We ran PET-OMat-S (machine-learned potential) on La6ZnIn5 (#65) (remark: without LO-TO splitting) and found that its highest phonon wavenumber at q = 0 (without LO–TO splitting) is 135 cm⁻¹.